DFT results

| formula | symmetry | theory | result |
|---|---|---|---|
| C15H13BrO3S | P21 | r²SCAN+rVV10 | per-atom electron population of the occupied S(3p) states 3.6; barycentre of the filled part of the S 3p band referenced to the valence band edge Ev -3.69 eV; per-atom electron population of the occupied Br(4p) states 5.0; barycentre of the filled part of the Br 4p band referenced to the valence band edge Ev -3.23 eV |
| Ca₅Rh₂ | C2/m | r²SCAN | per-atom electron population of the occupied Rh(4d) states 9.0; normalized first moment of the occupied Rh 4d projected density of states about EF -1.78 eV |
| ErCuS₂ | Pnma | r²SCAN | per-atom electron population of the occupied Er(5d) states 1.9; per-atom electron population of the occupied Cu(3d) states 9.7; barycentre of the filled part of the Cu 3d band referenced to the valence band edge Ev -1.85 eV; per-atom electron population of the occupied S(3p) states 4.8; barycentre of the filled part of the S 3p band referenced to the valence band edge Ev -3.31 eV |
| BaPt4Ga4 | P42/nmc | r²SCAN | per-atom electron population of the occupied Ga(4p) states 2.1; normalized first moment of the occupied Ga 4p projected density of states about EF -3.80 eV |
| Y₂GaSn | Amm2 | r²SCAN | per-atom electron population of the occupied Sn(5s) states 1.3; normalized first moment of the occupied Sn 5s projected density of states about EF -7.67 eV; per-atom electron population of the occupied Sn(5p) states 3.0; normalized first moment of the occupied Sn 5p projected density of states about EF -2.41 eV |
| ScPd₄Sn | C2/m | r²SCAN | per-atom electron population of the occupied Sn(5p) states 2.8; normalized first moment of the occupied Sn 5p projected density of states about EF -3.75 eV |
| Cs₂PaI₅F | I4mm | r²SCAN+rVV10 | per-atom electron population of the occupied Cs(5p) states 6.0; barycentre of the filled part of the Cs 5p band referenced to the valence band edge Ev -9.18 eV; per-atom electron population of the occupied Pa(6d) states 1.8; barycentre of the filled part of the Pa 6d band referenced to the valence band edge Ev -3.92 eV; per-atom electron population of the occupied Pa(5f) states 1.9; barycentre of the filled part of the Pa 5f band referenced to the valence band edge Ev -1.15 eV |
| ZrTiAuIn | P4mm | r²SCAN | per-atom electron population of the occupied Zr(4d) states 3.2; normalized first moment of the occupied Zr 4d projected density of states about EF -1.74 eV; per-atom electron population of the occupied Ti(3d) states 2.9; normalized first moment of the occupied Ti 3d projected density of states about EF -1.56 eV; per-atom electron population of the occupied Au(5d) states 9.5; normalized first moment of the occupied Au 5d projected density of states about EF -5.15 eV |
| PaNBr | R3̄m | r²SCAN+rVV10 | per-atom electron population of the occupied Br(4p) states 5.2; barycentre of the filled part of the Br 4p band referenced to the valence band edge Ev -4.64 eV |
| Sc₄GeSbSe₂ | P2/m | r²SCAN | per-atom electron population of the occupied Sb(5s) states 1.6; normalized first moment of the occupied Sb 5s projected density of states about EF -10.03 eV; per-atom electron population of the occupied Sb(5p) states 4.0; normalized first moment of the occupied Sb 5p projected density of states about EF -3.00 eV; per-atom electron population of the occupied Se(4p) states 4.8; normalized first moment of the occupied Se 4p projected density of states about EF -4.73 eV |
| V2Rh9Al | P4/mmm | r²SCAN | per-atom electron population of the occupied V(3d) states 3.7; normalized first moment of the occupied V 3d projected density of states about EF -2.34 eV; per-atom electron population of the occupied Rh(4d) states 8.2; normalized first moment of the occupied Rh 4d projected density of states about EF -3.00 eV; per-atom electron population of the occupied Al(3p) states 2.1; normalized first moment of the occupied Al 3p projected density of states about EF -3.91 eV |
| Cs3Eu(AsO4)2 | P21/m | r²SCAN | per-atom electron population of the occupied As(4s) states 0.5; barycentre of the filled part of the As 4s band referenced to the valence band edge Ev -7.95 eV; per-atom electron population of the occupied As(4p) states 1.2; barycentre of the filled part of the As 4p band referenced to the valence band edge Ev -4.27 eV; per-atom electron population of the occupied O(2p) states 5.0; barycentre of the filled part of the O 2p band referenced to the valence band edge Ev -1.94 eV |